strontium-doped HfO2 in the polar Pca2_1 phase, Sr on 3.12% of cation sites with compensating V_O on 1.56% of O sites, one Hf31SrO63 quasi-random supercell as a single-domain (001) film, equibiaxial strain of -1%, Voigt axes set with 1 on the long axis and 3 on the polarization vector counted from the fluorite structure; LDA (remark: not checked against measurements); stiffness tensor element c44 94 GPa; stiffness tensor element c55 98 GPa; stiffness tensor element c66 136 GPa
H–Si(111) (one Si–H bond per top-layer atom), O atom (in Cl2HMoO2; bonded to Mo, and to 2 Si of the surface) of reacted MoO2Cl2 (split into Cl2MoO (on H and Si) and O (on Si)), adsorption density 0.87 nm⁻²; r²SCAN+rVV10 (remark: other products may be lower); O-Mo bond distance 2.23 angstrom; length of the shortest bond from oxygen to surface silicon 1.68 angstrom; longest O–Si bond length to the surface 1.72 angstrom; perpendicular height above the outermost heavy atom of the adsorbate-free substrate 0.4 angstrom
OH-terminated amorphous HfO2 (6.7 OH nm⁻²), C atom (in C5H9O2; bonded to 2 O and C) of reacted tBuCOOH (split into C5H9O2 (on Hf) and H (on O)), adsorption density 0.84 nm⁻²; HSE06 ΔSCF on r²SCAN+rVV10 geometries (remark: its lab check passed, but had no case like this; one small patch, and a learned potential made the glass; other products may be lower; less sure, as electrons probably drifted into a level that the hole pulls down); BE(C 1s) relative to E_vac of the surface prior to adsorption (single-line experimental calibration) 293.09 eV
adsorbed Rh(CO)3 on Rh(111) with preadsorbed O at 4.0 atoms/nm², surface cell area 1.01 nm²; rev-vdW-DF2 (remark: the layer rearranges into a higher form than its reference, and a lower one may exist; the search may have missed a lower arrangement of the layer); d_min(Rh_ads-Rh_surf) 2.55 angstrom; d(C_ads–Rh_surf), shortest 1.97 angstrom; maximum Rh–C bond distance in the adsorbate 2.01 angstrom; maximum C–O bond distance in the adsorbate 1.23 angstrom; Rh–O bond distance in the adsorbate 2.21 angstrom
interstitial Ti atom located within the sheet of suspended monolayer InSe; HSE06 (remark: the same atoms are lower as another defect; such sites, shapes and spins missed their lab check); total magnetic moment (spin only) in charge state +2 2 μB; d(Ti–Se) to the nearest neighbour at q = +2 2.48 angstrom; atomic charge of Ti by Bader partitioning, total charge +2 1.08 e; total magnetic moment (spin only) in charge state +1 3 μB; d(Ti–Se) to the nearest neighbour at q = +1 2.43 angstrom; atomic charge of Ti by Bader partitioning, total charge +1 0.94 e
Pd_5/TiN(100) (clean surface), lowest-energy isomer identified, without surface reaction; r²SCAN+rVV10 (remark: this method missed its lab check); mean adsorption energy per atom relative to free atoms (positive = exothermic) 3.59 eV; E_3 + E_2 − E_N (adsorbed clusters, N the total number of atoms) 1.67 eV
the reaction 1/2 [RuF5]2(g) + 5/2 HCOOH(g) → Ru(s) + 5/2 CO2(g) + 5 HF(g); r²SCAN+rVV10//rev-vdW-DF2 (remark: this method missed its lab check, putting depositions too far uphill); ΔE_el for the reaction -2.78 eV; reaction free energy ΔG(T = 200 °C, p_i = 1 bar for each gas) -5.80 eV; reaction free energy ΔG(T = 300 °C, p_i = 1 bar for each gas) -6.38 eV; reaction free energy ΔG(T = 400 °C, p_i = 1 bar for each gas) -6.97 eV
the aqueous reaction HCl + [Ga(OH)3(NH2)]⁻ → NH3 + [GaCl(OH)3]⁻, undissociated molecules at 1 mol/L in pure water, no explicit solvent; LC-ωPBE-D3(BJ)/SMD//B3LYP-D4 (remark: checked against only a few measurements); Gibbs free energy change for the reaction at 25 °C -125.5 kJ mol⁻¹
pristine Mo(110), reaction C5H14NSi* + H2O → SiMe3(NMe2) + OH* at a full inhibitor layer of (dimethylamino)trimethylsilane (bound by SiMe3(NMe2) → SiC5H14N* + ½ H2; 2.0 per nm²), 1.54 nm² surface unit cell, gas-phase pressure of 10 Pa; transition-state theory on r²SCAN+rVV10 (remark: this method missed its lab check on layers' densities and losses); log10 of the reverse rate constant in s⁻¹ at 250 °C 4.2; Arrhenius activation energy of the gaseous product's desorption step, 250 °C 1.16 eV; base-10 logarithm of the Arrhenius A factor for release of the gaseous product from the surface, in s⁻¹, at 250 °C 19.0; base-10 logarithm of the product desorption rate constant in s⁻¹ at 250 °C 7.8; log10 of the reactive uptake coefficient at 250 °C -4.4
amorphous In-Ga-Zn-O (In:Ga:Zn = 5:1:3), O atom (bonded to 1 In and 2 Zn; 3.46 Å from the defect) at an O vacancy (charge 0; the missing O was bonded to 1 Ga and 2 Zn; nearest metals Ga at 1.6 Å, Zn at 1.7 Å, Zn at 1.7 Å, Zn at 3.0 Å and Zn at 3.2 Å); LAK on r²SCAN geometries (remark: such values missed their lab check; a learned potential made the glass); ¹⁷O quadrupolar coupling constant C_Q -1.86 MHz
InGaZnO4 (P2/m), interstitial H next to interstitial O, Ga and Zn ordered in rows, charge -1, C1 but nearly Cs symmetry, atom: the defect's O, with 1 H, 1 Ga, 2 Zn and 2 O as neighbours; r²SCAN (remark: the defect has a further local mode, which wasn't calculated); on-site force constant along the stiffest axis (all other atoms fixed) 52.2 eV/Å²; second-largest eigenvalue of the single-atom Hessian (all other atoms frozen) 23.3 eV/Å²; on-site force constant along the softest direction (all other atoms fixed) 22.6 eV/Å²
interstitial O near the interface of amorphous Al2O3 on amorphous InGa3Zn2O8, 1.6 Å into the amorphous InGa3Zn2O8 from interface 2, bonded to 1 O at charge +2, bonded to 2 Ga + 1 Zn at charge -2, Fermi level at the VBM of amorphous InGa3Zn2O8, against O2 molecules; HSE06 (remark: one site in one model; includes a wider rearrangement of the stack; not converged with the cell's size; not checked against measurements); formation energy for a defect charge of +2 -2.00 eV
methylated amorphous SiO2 (a model of SiOCH), with 2.8 Si-CH3 and 1.4 OH per nm², reaction O-H* + BCl3 → O-BCl2* + HCl, 1.45 nm² cell, gas at 10 Pa; transition-state theory on optB88-vdW//r²SCAN+rVV10 (remark: r2SCAN+rVV10 missed its lab check on sticking probabilities; one patch of a glass that a learned potential made; the slab may have a lower form); activation energy of the reaction from the adsorbed state, from the local Arrhenius slope at 250 °C 0.41 eV; log10 of the first-order rate constant for reaction of the adsorbed species, in s⁻¹, at 250 °C 9.1; log10 of the reverse rate constant in s⁻¹ at 250 °C 2.2; log10 of the reactive uptake coefficient at 250 °C -4.5
β-Si3N4 (P63/m), Ge on N's site, charge -2, spin 1/2, on the N site with 3 Si at a mean 1.74 Å, about Cs symmetry, nucleus: N with 3 Si at 1.72 to 1.76 Å, 3.09 Å from the atom with the most spin; r²SCAN on HSE06 geometries (remark: this charge is never the stable one; in a test radical the isotropic part was over 25% off the all-electron value); ¹⁴N isotropic hyperfine coupling constant 32.0 MHz; axial part b of the ¹⁴N hyperfine interaction (A∥ = a_iso + 2b) 1.84 MHz
freestanding anatase-phase (I41/amd) TiO2 nanosheet with (101) faces and 4 cation layers, bare slab, in-plane cell relaxed, areas from the unrelaxed cell; r²SCAN+rVV10 (remark: not checked against measurements; these methods wrongly put other TiO2 phases below rutile); energy relative to bulk rutile (P42/mnm) 246.6 meV per cation; bulk energy of the corresponding polymorph with respect to rutile (P42/mnm) -4.3 meV per cation
an isolated pair of neutral He and Kr atoms, lowest electronic state found, relative to the separate atoms; scalar-relativistic Hartree-Fock (remark: the same calculation in r2SCAN missed its lab check on noble gases' repulsion below 80 eV); E_int at R = 2.2 Å 0.557 eV; E_int at R = 2.4 Å 0.276 eV; E_int at R = 2.6 Å 0.135 eV; E_int at R = 2.8 Å 0.066 eV; E_int at R = 3 Å 0.032 eV
Sn-for-Ga substitution in a freestanding monolayer of GaSe; r²SCAN+rVV10 (remark: not checked against measurements); formation energy when neutral (from α-Sn and solid Ga) 1.79 eV
cubic diamond (C), N in an interstitial position (N_i), charge 0, spin 1/2, about C2v symmetry, nucleus: C with 1 N at 1.27 Å and 2 C at 1.42 Å, with the most spin; r²SCAN on HSE06 geometries (remark: in a test radical the isotropic part was over 25% off the all-electron value); isotropic ¹³C hyperfine coupling constant 141 MHz; ¹³C anisotropic hyperfine parameter b (A∥ = a + 2b) 86.0 MHz
amorphous Ta2O5 with an OH density of 4.7 per nm², holding the product of O-H* + MoO2Cl2 → O-MoO2Cl* + HCl, reaction MoO2Cl* + H2 → MoHO2* + HCl, 1.27 nm² supercell; r²SCAN+rVV10 (remark: not checked against measurements; one patch of a glass that a learned potential made; the precursor's own reaction is doubtful; the reference surface relaxed to a lower form; the slab has a lower form); activation energy from the adsorbed state 1.37 eV; transition-state energy referenced to the reactants at infinite separation 1.29 eV; reaction energy from the separated reactants to the adsorbed products 1.09 eV; ΔE, separated reactants → separated products 1.49 eV; desorption energy of the gaseous by-product 0.41 eV
tetragonal (P42/nmc) ZrO2:Sr with Sr at a cation-site fraction of 3.12% and compensating V_O at an O-site fraction of 1.56%, film constrained in plane to the (111) net of the polar phase, biaxially strained by -1%, own lowest-energy orientation, alloy modeled by one Zr31SrO63 SQS; LDA (remark: not checked against measurements); calculated bandgap energy (counting any defect levels) 3.9 eV
amorphous gallium-zinc oxide (1:5 Ga:Zn), Ga atom (bonded to 4 O; 3.93 Å from the defect) at an O vacancy holding one H (charge +1; as H on metal; the missing O was bonded to 2 Ga and 1 Zn; nearest metals Ga at 1.7 Å, Zn at 1.8 Å, Ga at 3.0 Å, Zn at 3.5 Å and Zn at 3.5 Å); r²SCAN (remark: such values missed their lab check; a learned potential made the glass; includes a lasting rearrangement of the glass); gallium-71 quadrupolar coupling C_Q 17.5 MHz; asymmetry parameter η of the electric field gradient tensor 0.79
gas-phase reaction SiMe(NMe2)3 + H2O → SiMe(NMe2)2(OH) + HNMe2; PBE0-D3(BJ); transition-state imaginary wavenumber (magnitude) 675 cm-1; r‡(O···H), breaking 1.313 angstrom; r‡(Si···N), breaking 1.898 angstrom; forming N-H bond length in the transition state 1.166 angstrom; forming Si-O bond length in the transition state 2.247 angstrom
gas-phase Rh(CH2CHCH2)(CO)2 + HI → RhH(CH2CHCH2)I(CO)2 oxidative addition transition state, on the singlet surface; ωB97X-D3(BJ); modulus of the imaginary frequency ω‡ 90 cm-1; Σq_Hirshfeld (atoms of reactant 1) 0.14 e
a single Ir adatom at an A step (with a square microfacet), with Cu in every second site of its edge, of Ir(111); r²SCAN+rVV10 (remark: this method missed its lab check on metal adatoms; the added element's arrangement is assumed); step-foot adsorption energy, E_ads = E(slab+atom) − E(slab) − E(atom) -6.871 eV